DFT results

Crystal & Symmetry & Theory & V/N [A^3/atom] \\
\hline
Ba2Sc2CuAgSe6 & Pm & PET-OMat-S+D3(BJ) (machine-learned potential) & 25 \\
intermetallic TiCo8 & C2/m & PBEsol & 11 \\
intermetallic Ta2V & P4/mmm & HSE06 & 17 \\
Mg4Hf4Sb3As & Amm2 & PET-OMat-S (machine-learned potential) & 23 \\
Pd2GeSi & P4mm & PET-MAD-S 1.6 (machine-learned potential) & 15 \\
intermetallic Hf2FeNi6 & C2/m & MACE-MPA-0 (machine-learned potential) & 13 \\
intermetallic Ti4Fe & I4/m & PBEsol & 15 \\
ZnO2 (zinc oxide) & Fm-3m & r²SCAN & 10 \\
LaHO2 & P21/m & PBEsol & 13 \\
AgBSe2 & P-1 & r2SCAN+D3(BJ) & 24 \\
intermetallic Mg2Pd3Zn4 & C2/m & r²SCAN & 15 \\
intermetallic Sc3Zn4Al2 & C2/m & r2SCAN+D3(BJ)-ATM & 17 \\